DFT results

the gas-phase reaction WH6 → WH5 + H was studied in a collision-limit estimate on ωB97M-V//PBE0-D3(BJ) (remark: not checked against measurements), where its log10 of the upper limit to the high-pressure-limit rate constant (s⁻¹) at 200 °C equals -11.9, its log10 of the upper limit to the high-pressure-limit rate constant (s⁻¹) at 300 °C equals -6.7 and its log10 of the upper limit to the high-pressure-limit rate constant (s⁻¹) at 400 °C equals -3.1.
the gas-phase reaction Si(vinyl)4 → Si(vinyl)3 + vinyl was studied in a collision-limit estimate on PBE0-D3(BJ) (remark: not checked against measurements), where its log10 of the upper limit to the high-pressure-limit rate constant (s⁻¹) at 200 °C equals -22.0, its log10 of the upper limit to the high-pressure-limit rate constant (s⁻¹) at 300 °C equals -14.8 and its log10 of the upper limit to the high-pressure-limit rate constant (s⁻¹) at 400 °C equals -9.7.
Within a collision-limit estimate on PBE0-D3(BJ), the gas-phase reaction YF3 → YF2 + F (remark: not checked against measurements) is found to have a log10 of the upper limit to the high-pressure-limit rate constant (s⁻¹) at 200 °C of -52.6, a log10 of the upper limit to the high-pressure-limit rate constant (s⁻¹) at 300 °C of -40.5 and a log10 of the upper limit to the high-pressure-limit rate constant (s⁻¹) at 400 °C of -31.9.
Within a collision-limit estimate on r2SCAN-D4//PBE0-D3(BJ), the gas-phase reaction SnMe3(NEt2) → SnMe2(NEt2) + Me (remark: not checked against measurements) is found to have a log10 of the upper limit to the high-pressure-limit rate constant (s⁻¹) at 200 °C of -8.4, a log10 of the upper limit to the high-pressure-limit rate constant (s⁻¹) at 300 °C of -3.7 and a log10 of the upper limit to the high-pressure-limit rate constant (s⁻¹) at 400 °C of -0.4.
the gas-phase reaction La(SiH3)Cl2 → LaCl2 + SiH3 was studied in a collision-limit estimate on r2SCAN-D4//PBE0-D3(BJ) (remark: not checked against measurements), where its log10 of the upper limit to the high-pressure-limit rate constant (s⁻¹) at 200 °C equals -6.8, its log10 of the upper limit to the high-pressure-limit rate constant (s⁻¹) at 300 °C equals -2.6 and its log10 of the upper limit to the high-pressure-limit rate constant (s⁻¹) at 400 °C equals 0.3.
the gas-phase reaction TaF3(OH)2 → TaF3(OH) + OH was studied in a collision-limit estimate on PBE0-D3(BJ) (remark: not checked against measurements), where its log10 of the upper limit to the high-pressure-limit rate constant (s⁻¹) at 200 °C equals -33.0, its log10 of the upper limit to the high-pressure-limit rate constant (s⁻¹) at 300 °C equals -24.0 and its log10 of the upper limit to the high-pressure-limit rate constant (s⁻¹) at 400 °C equals -17.8.
Within a collision-limit estimate on ωB97M(2)//PBE0-D3(BJ), the gas-phase reaction Hf(MeCp)Cl3 → Hf(MeCp)Cl2 + Cl (remark: not checked against measurements) is found to have a log10 of the upper limit to the high-pressure-limit rate constant (s⁻¹) at 200 °C of -36.8, a log10 of the upper limit to the high-pressure-limit rate constant (s⁻¹) at 300 °C of -27.4 and a log10 of the upper limit to the high-pressure-limit rate constant (s⁻¹) at 400 °C of -20.8.
Within a collision-limit estimate on r2SCAN-D4//PBE0-D3(BJ), the gas-phase reaction Si(NEtMe)(OMe)3 → Si(OMe)3 + NEtMe (remark: not checked against measurements) is found to have a log10 of the upper limit to the high-pressure-limit rate constant (s⁻¹) at 200 °C of -22.3, a log10 of the upper limit to the high-pressure-limit rate constant (s⁻¹) at 300 °C of -14.9 and a log10 of the upper limit to the high-pressure-limit rate constant (s⁻¹) at 400 °C of -9.6.
Within a collision-limit estimate on ωB97M(2)//PBE0-D3(BJ), the gas-phase reaction Ta(NtBu)Et3 → Ta(NtBu)Et2 + Et (remark: not checked against measurements) is found to have a log10 of the upper limit to the high-pressure-limit rate constant (s⁻¹) at 200 °C of -15.2, a log10 of the upper limit to the high-pressure-limit rate constant (s⁻¹) at 300 °C of -9.2 and a log10 of the upper limit to the high-pressure-limit rate constant (s⁻¹) at 400 °C of -4.9.
Within a collision-limit estimate on CCSD(T)//PBE0-D3(BJ), the gas-phase reaction ScCp2(NHtBu) → ScCp2 + NHtBu (remark: not checked against measurements) is found to have a log10 of the upper limit to the high-pressure-limit rate constant (s⁻¹) at 200 °C of -19.8, a log10 of the upper limit to the high-pressure-limit rate constant (s⁻¹) at 300 °C of -12.8 and a log10 of the upper limit to the high-pressure-limit rate constant (s⁻¹) at 400 °C of -7.8.
Within a collision-limit estimate on ωB97M(2)//PBE0-D3(BJ), the gas-phase reaction ZrCpF3 → ZrCpF2 + F (remark: not checked against measurements) is found to have a log10 of the upper limit to the high-pressure-limit rate constant (s⁻¹) at 200 °C of -50.5, a log10 of the upper limit to the high-pressure-limit rate constant (s⁻¹) at 300 °C of -38.6 and a log10 of the upper limit to the high-pressure-limit rate constant (s⁻¹) at 400 °C of -30.2.
Within a collision-limit estimate on r2SCAN-D4//PBE0-D3(BJ), the gas-phase reaction Si(OH)(OtBu)3 → Si(OtBu)3 + OH (remark: not checked against measurements) is found to have a log10 of the upper limit to the high-pressure-limit rate constant (s⁻¹) at 200 °C of -42.0, a log10 of the upper limit to the high-pressure-limit rate constant (s⁻¹) at 300 °C of -31.5 and a log10 of the upper limit to the high-pressure-limit rate constant (s⁻¹) at 400 °C of -24.1.
Within a collision-limit estimate on ωB97M(2)//PBE0-D3(BJ), the gas-phase reaction SiBr(NMe2)3 → Si(NMe2)3 + Br (remark: not checked against measurements) is found to have a log10 of the upper limit to the high-pressure-limit rate constant (s⁻¹) at 200 °C of -30.4, a log10 of the upper limit to the high-pressure-limit rate constant (s⁻¹) at 300 °C of -22.1 and a log10 of the upper limit to the high-pressure-limit rate constant (s⁻¹) at 400 °C of -16.3.
the gas-phase reaction AlI → Al + I was studied in a collision-limit estimate on ωB97M-V//PBE0-D3(BJ) (remark: not checked against measurements), where its log10 of the upper limit to the high-pressure-limit rate constant (s⁻¹) at 200 °C equals -24.2, its log10 of the upper limit to the high-pressure-limit rate constant (s⁻¹) at 300 °C equals -17.4 and its log10 of the upper limit to the high-pressure-limit rate constant (s⁻¹) at 400 °C equals -12.6.
Within a collision-limit estimate on ωB97M(2)//PBE0-D3(BJ), the gas-phase reaction In(OMe) → In + OMe (remark: not checked against measurements; spin-orbit coupling is treated only roughly) is found to have a log10 of the upper limit to the high-pressure-limit rate constant (s⁻¹) at 200 °C of -21.6, a log10 of the upper limit to the high-pressure-limit rate constant (s⁻¹) at 300 °C of -15.1 and a log10 of the upper limit to the high-pressure-limit rate constant (s⁻¹) at 400 °C of -10.6.
the gas-phase reaction GaMe2(NiPr2) → GaMe2 + NiPr2 was studied in a collision-limit estimate on CCSD(T)//PBE0-D3(BJ) (remark: not checked against measurements), where its log10 of the upper limit to the high-pressure-limit rate constant (s⁻¹) at 200 °C equals -17.4, its log10 of the upper limit to the high-pressure-limit rate constant (s⁻¹) at 300 °C equals -10.9 and its log10 of the upper limit to the high-pressure-limit rate constant (s⁻¹) at 400 °C equals -6.4.
the gas-phase reaction Rh(iPr-amd)(chd) → Rh(chd) + iPr-amd (chd: 1,3-cyclohexadiene, iPr-amd: N,N'-diisopropylacetamidinato) was studied in a collision-limit estimate on ωB97M-V//PBE0-D3(BJ) (remark: not checked against measurements; unsure, as CCSD(T) disagrees; a structure keeps a stray imaginary mode), where its log10 of the upper limit to the high-pressure-limit rate constant (s⁻¹) at 200 °C equals -23.6, its log10 of the upper limit to the high-pressure-limit rate constant (s⁻¹) at 300 °C equals -15.8 and its log10 of the upper limit to the high-pressure-limit rate constant (s⁻¹) at 400 °C equals -10.2.
Within a collision-limit estimate on ωB97M(2)//PBE0-D3(BJ), the gas-phase reaction AsH2(tBu) → AsH2 + tBu (remark: not checked against measurements) is found to have a log10 of the upper limit to the high-pressure-limit rate constant (s⁻¹) at 200 °C of -8.0, a log10 of the upper limit to the high-pressure-limit rate constant (s⁻¹) at 300 °C of -3.3 and a log10 of the upper limit to the high-pressure-limit rate constant (s⁻¹) at 400 °C of 0.0.
the gas-phase reaction LaCp3 → LaCp2 + Cp was studied in a collision-limit estimate on r2SCAN-D4//PBE0-D3(BJ) (remark: not checked against measurements), where its log10 of the upper limit to the high-pressure-limit rate constant (s⁻¹) at 200 °C equals -23.5, its log10 of the upper limit to the high-pressure-limit rate constant (s⁻¹) at 300 °C equals -15.8 and its log10 of the upper limit to the high-pressure-limit rate constant (s⁻¹) at 400 °C equals -10.5.
the gas-phase reaction GaMe2(iPr-amd) → GaMe2 + iPr-amd (iPr-amd: N,N'-diisopropylacetamidinato) was studied in a collision-limit estimate on ωB97M-V//PBE0-D3(BJ) (remark: not checked against measurements), where its log10 of the upper limit to the high-pressure-limit rate constant (s⁻¹) at 200 °C equals -25.4, its log10 of the upper limit to the high-pressure-limit rate constant (s⁻¹) at 300 °C equals -17.4 and its log10 of the upper limit to the high-pressure-limit rate constant (s⁻¹) at 400 °C equals -11.8.
the gas-phase reaction YCp2F → YCp2 + F was studied in a collision-limit estimate on CCSD(T)//PBE0-D3(BJ) (remark: not checked against measurements; the program warned about an electronic state), where its log10 of the upper limit to the high-pressure-limit rate constant (s⁻¹) at 200 °C equals -56.2, its log10 of the upper limit to the high-pressure-limit rate constant (s⁻¹) at 300 °C equals -43.5 and its log10 of the upper limit to the high-pressure-limit rate constant (s⁻¹) at 400 °C equals -34.6.
the gas-phase reaction Si(NH2)2(NMe2)2 → Si(NH2)(NMe2)2 + NH2 was studied in a collision-limit estimate on ωB97M-V//PBE0-D3(BJ) (remark: not checked against measurements), where its log10 of the upper limit to the high-pressure-limit rate constant (s⁻¹) at 200 °C equals -32.3, its log10 of the upper limit to the high-pressure-limit rate constant (s⁻¹) at 300 °C equals -23.2 and its log10 of the upper limit to the high-pressure-limit rate constant (s⁻¹) at 400 °C equals -16.8.
the gas-phase reaction Rh(hfac)(CO)2 → Rh(hfac)(CO) + CO (hfac: hexafluoroacetylacetonato) was studied in a collision-limit estimate on CCSD(T)//PBE0-D3(BJ) (remark: not checked against measurements), where its log10 of the upper limit to the high-pressure-limit rate constant (s⁻¹) at 200 °C equals -5.9, its log10 of the upper limit to the high-pressure-limit rate constant (s⁻¹) at 300 °C equals -1.6 and its log10 of the upper limit to the high-pressure-limit rate constant (s⁻¹) at 400 °C equals 1.3.
Within a collision-limit estimate on CCSD(T)//PBE0-D3(BJ), the gas-phase reaction Si(NMe2)(OMe)3 → Si(OMe)3 + NMe2 (remark: not checked against measurements) is found to have a log10 of the upper limit to the high-pressure-limit rate constant (s⁻¹) at 200 °C of -27.9, a log10 of the upper limit to the high-pressure-limit rate constant (s⁻¹) at 300 °C of -19.6 and a log10 of the upper limit to the high-pressure-limit rate constant (s⁻¹) at 400 °C of -13.7.
Within a collision-limit estimate on r2SCAN-D4//PBE0-D3(BJ), the gas-phase reaction GaHF2 → GaHF + F (remark: not checked against measurements) is found to have a log10 of the upper limit to the high-pressure-limit rate constant (s⁻¹) at 200 °C of -40.5, a log10 of the upper limit to the high-pressure-limit rate constant (s⁻¹) at 300 °C of -30.4 and a log10 of the upper limit to the high-pressure-limit rate constant (s⁻¹) at 400 °C of -23.4.
the gas-phase reaction Rh(allyl)(chd) → Rh(allyl) + chd (chd: 1,3-cyclohexadiene) was studied in a collision-limit estimate on r2SCAN-D4//PBE0-D3(BJ) (remark: not checked against measurements), where its log10 of the upper limit to the high-pressure-limit rate constant (s⁻¹) at 200 °C equals -9.0, its log10 of the upper limit to the high-pressure-limit rate constant (s⁻¹) at 300 °C equals -4.0 and its log10 of the upper limit to the high-pressure-limit rate constant (s⁻¹) at 400 °C equals -0.5.
Within a collision-limit estimate on ωB97M(2)//PBE0-D3(BJ), the gas-phase reaction LaCp2Et → LaCp2 + Et (remark: not checked against measurements) is found to have a log10 of the upper limit to the high-pressure-limit rate constant (s⁻¹) at 200 °C of -10.4, a log10 of the upper limit to the high-pressure-limit rate constant (s⁻¹) at 300 °C of -5.5 and a log10 of the upper limit to the high-pressure-limit rate constant (s⁻¹) at 400 °C of -2.0.
the gas-phase reaction Ti(NH2)(NMe2)3 → Ti(NH2)(NMe2)2 + NMe2 was studied in a collision-limit estimate on PBE0-D3(BJ) (remark: not checked against measurements), where its log10 of the upper limit to the high-pressure-limit rate constant (s⁻¹) at 200 °C equals -14.2, its log10 of the upper limit to the high-pressure-limit rate constant (s⁻¹) at 300 °C equals -8.3 and its log10 of the upper limit to the high-pressure-limit rate constant (s⁻¹) at 400 °C equals -4.2.
the gas-phase reaction CaCl2 → CaCl + Cl was studied in a collision-limit estimate on ωB97M(2)//PBE0-D3(BJ) (remark: not checked against measurements), where its log10 of the upper limit to the high-pressure-limit rate constant (s⁻¹) at 200 °C equals -35.5, its log10 of the upper limit to the high-pressure-limit rate constant (s⁻¹) at 300 °C equals -26.5 and its log10 of the upper limit to the high-pressure-limit rate constant (s⁻¹) at 400 °C equals -20.1.
the gas-phase reaction [In(OtBu)]2 → 2 In(OtBu) was studied in a collision-limit estimate on CCSD(T)//PBE0-D3(BJ) (remark: not checked against measurements), where its log10 of the upper limit to the high-pressure-limit rate constant (s⁻¹) at 200 °C equals 3.3, its log10 of the upper limit to the high-pressure-limit rate constant (s⁻¹) at 300 °C equals 6.2 and its log10 of the upper limit to the high-pressure-limit rate constant (s⁻¹) at 400 °C equals 8.2.
Within a collision-limit estimate on CCSD(T)//PBE0-D3(BJ), the gas-phase reaction Ti(vinyl)Cl3 → TiCl3 + vinyl (remark: not checked against measurements) is found to have a log10 of the upper limit to the high-pressure-limit rate constant (s⁻¹) at 200 °C of -9.8, a log10 of the upper limit to the high-pressure-limit rate constant (s⁻¹) at 300 °C of -4.9 and a log10 of the upper limit to the high-pressure-limit rate constant (s⁻¹) at 400 °C of -1.4.
Within a collision-limit estimate on CCSD(T)//PBE0-D3(BJ), the gas-phase reaction Mo(CO)5(thf) → Mo(CO)4(thf) + CO (thf: tetrahydrofuran) (remark: not checked against measurements) is found to have a log10 of the upper limit to the high-pressure-limit rate constant (s⁻¹) at 200 °C of 3.3, a log10 of the upper limit to the high-pressure-limit rate constant (s⁻¹) at 300 °C of 5.9 and a log10 of the upper limit to the high-pressure-limit rate constant (s⁻¹) at 400 °C of 7.8.